With HSE06 hybrid DFT, we obtain for Mg3InV16O36 (magnesium indium vanadium oxide) (P1, #1) an energy of formation of -2.56 eV per atom. With DFT (PBEsol), we obtain for the (11-22) surface of Hf3Ti2Ge3 (hafnium titanium germanide) (P63/mcm, #193) a work function of 3.94 eV. With r2SCAN meta-GGA, we obtain for Lu2ReC2 (lutetium rhenium carbide) (Pnma, #62) an elongation of the equilibrium shape of 1.08, a flatness of the equilibrium shape of 1.12, a share of the equilibrium shape on its main form of face of 40 %, a mean surface energy of the equilibrium shape of 1.904 J/m², a formation energy of a 5 nm particle of -0.341 eV per atom and a sphericity of the equilibrium shape of 0.90. With an optimally tuned hybrid (PBE-based, with a spin-orbit correction), we obtain for CaGe2O5 (P-1) a calculated excess of the least direct gap over the band gap, by the optimally tuned hybrid of 0.03 eV.